* CuHf4N3 in R-3m: r2SCAN+rVV10 bulk modulus 212 GPa
* Ga2Ti2O7 in P-1: r2SCAN bulk modulus 208 GPa
* Ir$_{3}$Er$_{2}$Si in R-3m, rhombohedral: r2SCAN bulk modulus 195 GPa
* cryolite-type CrNa$_{3}$F$_{6}$: r2SCAN bulk modulus 55 GPa
* BaDy2NiO5 in Immm, orthorhombic: r2SCAN+U bulk modulus 148 GPa
* NiCoPr$_{4}$ in Pmc2$_{1}$, orthorhombic: r2SCAN bulk modulus 46 GPa
* Pd6CuTe in C2/m: r2SCAN bulk modulus 160 GPa
* Re$_{5}$MoTi$_{4}$ in P4/mmm, tetragonal: r2SCAN bulk modulus 257 GPa
* CaAu3In3 in Pmmn: r2SCAN bulk modulus 73 GPa
* A15 SnNb$_{3}$ in Pm-3n, cubic: PBEsol bulk modulus 178 GPa [observed: bulk modulus = 165 GPa (A15, 35 K, adiabatic)]
* Ti$_{3}$HfN in Pmn2$_{1}$, orthorhombic: r2SCAN+rVV10 bulk modulus 147 GPa
* Al$_{7}$Au$_{3}$Ho in R-3c, rhombohedral: PBEsol bulk modulus 115 GPa
* La2IrGa in P21/m: r2SCAN bulk modulus 60 GPa
* polydymite (Ni$_{3}$S$_{4}$): r2SCAN bulk modulus 101 GPa
* LiSn2Te3 in Immm: r2SCAN+rVV10 bulk modulus 41 GPa
* V$_{2}$NiSe$_{4}$ in C2/m, monoclinic: r2SCAN+rVV10 bulk modulus 77 GPa
* GaBe$_{2}$CuS$_{4}$ in I-4, tetragonal: r2SCAN bulk modulus 93 GPa
* PtHfSi in Pnma, orthorhombic: r2SCAN bulk modulus 206 GPa
* TiLi$_{11}$Sb$_{5}$ in Cm, monoclinic: r2SCAN bulk modulus 32 GPa
* Pd$_{5}$Si$_{2}$ in C2/c, monoclinic: r2SCAN bulk modulus 166 GPa
* Ti4AgCdC2 in P-6m2: r2SCAN bulk modulus 128 GPa
* ZnSc$_{2}$Ge$_{2}$ in P4/mbm, tetragonal: r2SCAN bulk modulus 95 GPa
* V$_{4}$Bi$_{6}$SrO$_{20}$ in P-1, triclinic: r2SCAN bulk modulus 50 GPa
* ordered ZnSn$_{0.5}$Si$_{0.5}$N$_{2}$ in Pmn2$_{1}$, orthorhombic: r2SCAN bulk modulus 174 GPa